Computed values

Crystal; Case; Method; Remark; Result
amorphous Si3N4, surface groups: 4.3 NH2/nm² + 4.3 NH/nm²; "reaction Mo(CO)6 → MoC6O6(NH2)* (in which the surface's Si-N bond parts, with what it took from the surface in brackets) at a full inhibitor layer of hexafluoroacetylacetone (enol) (bound by Hhfac + NH2* → C5HO2F6* + NH3; 1.7 per nm²), less one molecule per cell,, 1.16 nm² cell"; optB88-vdW//r2SCAN+rVV10; "not checked against measurements; its edge-sharing tetrahedra may be unusually reactive; one patch of a glass that a learned potential made; the slab has a lower form"; "apparent barrier (transition state vs. separated reactants) 0.54 eV; activation barrier from the adsorbed state 1.43 eV; inhibitor-induced shift in transition-state energy (inhibited minus uninhibited surface, each at its best site) -0.36 eV; adsorbed-product state energy with respect to the isolated reactants -0.67 eV"
clean W(110); "reaction Mo(PhEt)2 → C16H19Mo* + H* (by C-H scission; Mo(PhEt)2 = bis(ethylbenzene)molybdenum) at a full inhibitor layer of butanethiol (bound by BuSH → C4H9* + S* + ½ H2; 2.7 per nm²), less one molecule per cell,, 1.48 nm² cell"; rev-vdW-DF2//r2SCAN+rVV10; "not checked against measurements; a structure isn't fully relaxed"; "apparent barrier (transition state vs. separated reactants) -0.65 eV; inhibitor-induced shift in transition-state energy (inhibited minus uninhibited surface, each at its best site) 2.60 eV; adsorbed-product state energy with respect to the isolated reactants -1.56 eV"
clean Ru(0001); "reaction HfCl4 → HfCl3* + Cl* at a full inhibitor layer of methanesulfonic acid (bound by MeSO3H → CH3SO3* + ½ H2; 5.7 per nm²), less one molecule per cell,, 1.57 nm² cell"; optB88-vdW//r2SCAN+rVV10; "not checked against measurements; a lower path may exist; from a constrained structure, not a true saddle; includes a rearrangement of the surface; the inhibitors move aside, over an unknown barrier; the top may be a constrained point on the way into the layer"; "apparent barrier (transition state vs. separated reactants) -0.36 eV; inhibitor-induced shift in transition-state energy (inhibited minus uninhibited surface, each at its best site) 1.89 eV"
amorphous SiO2 surface with an OH density of 4.1 nm⁻²; "reaction O-[C4H12NSi]* + AlMe2(OiPr) → O-AlMe(OiPr)* + [C4H12NSi]Me (AlMe2(OiPr) = isopropoxodimethylaluminium) at a full inhibitor layer of bis(dimethylamino)dimethylsilane (bound by SiMe2(NMe2)2 + H* → SiC4H12N* + C2H7N; 2.1 per nm²), less one molecule per cell,, 1.45 nm² cell"; optB88-vdW//r2SCAN+rVV10; "not checked against measurements; one patch of a glass that a learned potential made; the reference layer relaxed to a lower form; the slab has a lower form"; "apparent barrier (transition state vs. separated reactants) 0.61 eV; activation barrier from the adsorbed state 2.30 eV; adsorbed-product state energy with respect to the isolated reactants -1.40 eV; ΔE_rxn (separated reactants → separated products) -0.61 eV"
amorphous HfO2 with 6.7 OH per nm²; "reaction HfCl4 → HfCl3* + Cl* at a full inhibitor layer of benzenethiol (bound by PhSH + OH* → C6H5S* + H2O; 4.2 per nm²), 1.19 nm² cell"; optB88-vdW//r2SCAN+rVV10; "not checked against measurements; one patch of a glass that a learned potential made"; "apparent barrier (transition state vs. separated reactants) 0.37 eV; activation barrier from the adsorbed state 0.92 eV; inhibitor-induced shift in transition-state energy (inhibited minus uninhibited surface, each at its best site) 2.37 eV; adsorbed-product state energy with respect to the isolated reactants 0.08 eV"
amorphous Al2O3 surface with an OH density of 7.2 nm⁻²; "reaction [C3H4F3S]* + MoO2Cl2 → Cl* + [C3H4F3S]MoO2Cl at a full inhibitor layer of CF3C2H4SH (bound by CF3C2H4SH + OH* → C3H4SF3* + H2O; 2.7 per nm²), less one molecule per cell,, 1.11 nm² cell"; optB88-vdW//r2SCAN+rVV10; "not checked against measurements; an unconfirmed saddle; one patch of a glass that a learned potential made; other bonds change too; the slab has a lower form"; "apparent barrier (transition state vs. separated reactants) -1.12 eV; activation barrier from the adsorbed state 0.28 eV"